Ca(SCN)2 in Pnnm by r2SCAN => crystal density 1.82 g cm⁻³, E_coh 5.16 eV/atom
Na5PbSb in P4/mmm by r2SCAN => crystal density 3.54 g cm⁻³, E_compound − E_competing phases 140 meV/atom, E_coh 1.83 eV/atom, total DOS at the Fermi energy 0.47 per eV per atom
HgMnF6 in R-3 by r2SCAN+U => crystal density 5.78 g cm⁻³, E_compound − E_competing phases -85 meV/atom
Zr6N in R-3 by r2SCAN => crystal density 6.46 g cm⁻³, E_compound − E_competing phases 3 meV/atom, E_coh 6.15 eV/atom, total DOS at the Fermi energy 0.74 per eV per atom